Simulation summary

BLYP gives Sn₂SiGe₅C₂ in Cm (remark: doubtful: it includes the strain energy of another functional's geometry) a ΔE_mix vs. Cm SnSi₃C and Cm SnGe₃C of 20.64 meV atom⁻¹.